At the r²SCAN level, delta-Al₃Pd₂ shows a one-dimensional r.m.s. amplitude of vibration of palladium atoms at 298 K of 0.068 Å and a one-dimensional r.m.s. amplitude of vibration of aluminum atoms at 298 K of 0.082 Å.
At the r²SCAN level, AgCoS₂ (space group R3̄m) shows a one-dimensional r.m.s. amplitude of vibration of silver atoms at 298 K of 0.157 Å, a one-dimensional r.m.s. amplitude of vibration of cobalt atoms at 298 K of 0.069 Å and a one-dimensional r.m.s. amplitude of vibration of sulfur atoms at 298 K of 0.077 Å.
According to r²SCAN, MnNaP (space group P4/nmm) has a one-dimensional r.m.s. amplitude of vibration of sodium atoms at 298 K of 0.129 Å, a one-dimensional r.m.s. amplitude of vibration of manganese atoms at 298 K of 0.088 Å and a one-dimensional r.m.s. amplitude of vibration of phosphorus atoms at 298 K of 0.089 Å.
According to r²SCAN, CaH₄MgNi (space group P2₁3) has a one-dimensional r.m.s. amplitude of vibration of calcium atoms at 298 K of 0.126 Å, a one-dimensional r.m.s. amplitude of vibration of magnesium atoms at 298 K of 0.101 Å, a one-dimensional r.m.s. amplitude of vibration of nickel atoms at 298 K of 0.087 Å and a one-dimensional r.m.s. amplitude of vibration of hydrogen atoms at 298 K of 0.167 Å.
According to r2SCAN+U, spinel Co₂MgO₄ has a one-dimensional r.m.s. amplitude of vibration of magnesium atoms at 298 K of 0.066 Å, a one-dimensional r.m.s. amplitude of vibration of cobalt atoms at 298 K of 0.051 Å and a one-dimensional r.m.s. amplitude of vibration of oxygen atoms at 298 K of 0.063 Å.
At the r2SCAN+rVV10 level, AsBiCa₂Zn (space group P2₁/m) shows a one-dimensional r.m.s. amplitude of vibration of calcium atoms at 298 K of 0.126 Å, a one-dimensional r.m.s. amplitude of vibration of zinc atoms at 298 K of 0.132 Å, a one-dimensional r.m.s. amplitude of vibration of bismuth atoms at 298 K of 0.118 Å and a one-dimensional r.m.s. amplitude of vibration of arsenic atoms at 298 K of 0.110 Å.
According to r2SCAN+U, Ba₃HfO₉V₂ (space group C2) has a one-dimensional r.m.s. amplitude of vibration of barium atoms at 298 K of 0.071 Å, a one-dimensional r.m.s. amplitude of vibration of hafnium atoms at 298 K of 0.054 Å, a one-dimensional r.m.s. amplitude of vibration of vanadium atoms at 298 K of 0.061 Å and a one-dimensional r.m.s. amplitude of vibration of oxygen atoms at 298 K of 0.078 Å.
According to r²SCAN, CuKS₄Y₂ (space group Cmcm) has a one-dimensional r.m.s. amplitude of vibration of potassium atoms at 298 K of 0.130 Å, a one-dimensional r.m.s. amplitude of vibration of yttrium atoms at 298 K of 0.084 Å, a one-dimensional r.m.s. amplitude of vibration of copper atoms at 298 K of 0.109 Å and a one-dimensional r.m.s. amplitude of vibration of sulfur atoms at 298 K of 0.092 Å.
According to r2SCAN+U, MgO₄V₂ (space group Cm) has a one-dimensional r.m.s. amplitude of vibration of magnesium atoms at 298 K of 0.071 Å, a one-dimensional r.m.s. amplitude of vibration of vanadium atoms at 298 K of 0.064 Å and a one-dimensional r.m.s. amplitude of vibration of oxygen atoms at 298 K of 0.074 Å.
At the r²SCAN level, rock-salt InAs (space group Fm-3m) shows a one-dimensional r.m.s. amplitude of vibration of indium atoms at 298 K of 0.117 Å and a one-dimensional r.m.s. amplitude of vibration of arsenic atoms at 298 K of 0.131 Å.
According to r²SCAN, B₂Os₂Pr (space group Fddd) has a one-dimensional r.m.s. amplitude of vibration of praseodymium atoms at 298 K of 0.080 Å, a one-dimensional r.m.s. amplitude of vibration of osmium atoms at 298 K of 0.064 Å and a one-dimensional r.m.s. amplitude of vibration of boron atoms at 298 K of 0.081 Å.
At the r²SCAN level, Ca2SnO4 (space group Imma) shows a one-dimensional r.m.s. amplitude of vibration of calcium atoms at 298 K of 0.081 Å, a one-dimensional r.m.s. amplitude of vibration of tin atoms at 298 K of 0.066 Å and a one-dimensional r.m.s. amplitude of vibration of oxygen atoms at 298 K of 0.082 Å.
According to r²SCAN, Ba₃O₁₂Ta₄ (space group Im3̄m) has a one-dimensional r.m.s. amplitude of vibration of barium atoms at 298 K of 0.069 Å, a one-dimensional r.m.s. amplitude of vibration of tantalum atoms at 298 K of 0.050 Å and a one-dimensional r.m.s. amplitude of vibration of oxygen atoms at 298 K of 0.073 Å.
At the r²SCAN level, PrLuO3 (space group Pnma) shows a one-dimensional r.m.s. amplitude of vibration of praseodymium atoms at 298 K of 0.076 Å, a one-dimensional r.m.s. amplitude of vibration of lutetium atoms at 298 K of 0.063 Å and a one-dimensional r.m.s. amplitude of vibration of oxygen atoms at 298 K of 0.092 Å.
At the r²SCAN level, GdPS₄ (space group I4₁/acd) shows a one-dimensional r.m.s. amplitude of vibration of gadolinium atoms at 298 K of 0.099 Å, a one-dimensional r.m.s. amplitude of vibration of phosphorus atoms at 298 K of 0.094 Å and a one-dimensional r.m.s. amplitude of vibration of sulfur atoms at 298 K of 0.112 Å.
According to r²SCAN, Ba₂BiO₆Sr (space group P2₁/c) has a one-dimensional r.m.s. amplitude of vibration of barium atoms at 298 K of 0.106 Å, a one-dimensional r.m.s. amplitude of vibration of strontium atoms at 298 K of 0.085 Å, a one-dimensional r.m.s. amplitude of vibration of bismuth atoms at 298 K of 0.076 Å and a one-dimensional r.m.s. amplitude of vibration of oxygen atoms at 298 K of 0.125 Å.
At the r²SCAN level, BO₃SbSr₃ (space group P6₃/mmc) shows a one-dimensional r.m.s. amplitude of vibration of strontium atoms at 298 K of 0.091 Å, a one-dimensional r.m.s. amplitude of vibration of antimony atoms at 298 K of 0.092 Å, a one-dimensional r.m.s. amplitude of vibration of boron atoms at 298 K of 0.080 Å and a one-dimensional r.m.s. amplitude of vibration of oxygen atoms at 298 K of 0.095 Å.
At the r²SCAN level, F₃Fr₂Tl (space group Cmcm) shows a one-dimensional r.m.s. amplitude of vibration of francium atoms at 298 K of 0.155 Å, a one-dimensional r.m.s. amplitude of vibration of thallium atoms at 298 K of 0.151 Å and a one-dimensional r.m.s. amplitude of vibration of fluorine atoms at 298 K of 0.189 Å.
At the r²SCAN level, K₂O₂Sn (space group P2₁2₁2₁) shows a one-dimensional r.m.s. amplitude of vibration of potassium atoms at 298 K of 0.144 Å, a one-dimensional r.m.s. amplitude of vibration of tin atoms at 298 K of 0.109 Å and a one-dimensional r.m.s. amplitude of vibration of oxygen atoms at 298 K of 0.127 Å.
According to r²SCAN, CoCrInS₃ (space group P2₁/m) has a one-dimensional r.m.s. amplitude of vibration of cobalt atoms at 298 K of 0.101 Å, a one-dimensional r.m.s. amplitude of vibration of indium atoms at 298 K of 0.226 Å, a one-dimensional r.m.s. amplitude of vibration of chromium atoms at 298 K of 0.092 Å and a one-dimensional r.m.s. amplitude of vibration of sulfur atoms at 298 K of 0.100 Å.
At the r2SCAN+U level, ZnNiSnO4 (space group Imma) shows a one-dimensional r.m.s. amplitude of vibration of zinc atoms at 298 K of 0.074 Å, a one-dimensional r.m.s. amplitude of vibration of nickel atoms at 298 K of 0.066 Å, a one-dimensional r.m.s. amplitude of vibration of tin atoms at 298 K of 0.059 Å and a one-dimensional r.m.s. amplitude of vibration of oxygen atoms at 298 K of 0.071 Å.
According to r2SCAN+U, CaTi2O4-type Fe₃O₄ has a one-dimensional r.m.s. amplitude of vibration of iron atoms at 298 K of 0.076 Å and a one-dimensional r.m.s. amplitude of vibration of oxygen atoms at 298 K of 0.076 Å.
According to r²SCAN, Nb₂O₆Sr (space group C2/m) has a one-dimensional r.m.s. amplitude of vibration of strontium atoms at 298 K of 0.098 Å, a one-dimensional r.m.s. amplitude of vibration of niobium atoms at 298 K of 0.068 Å and a one-dimensional r.m.s. amplitude of vibration of oxygen atoms at 298 K of 0.096 Å.
According to r²SCAN, BaC₄Mg₃O₁₂ (space group R32) has a one-dimensional r.m.s. amplitude of vibration of barium atoms at 298 K of 0.094 Å, a one-dimensional r.m.s. amplitude of vibration of magnesium atoms at 298 K of 0.083 Å, a one-dimensional r.m.s. amplitude of vibration of carbon atoms at 298 K of 0.080 Å and a one-dimensional r.m.s. amplitude of vibration of oxygen atoms at 298 K of 0.101 Å.